{"compound": "CaAl2Se3S", "space_group": "Ccc2", "method": "HISS", "remark": "doubtful: it includes the strain energy of another functional's geometry", "energy of mixing from CaAl2Se4 and CaAl2S4 in the Cccm structure [meV/atom]": 8.085}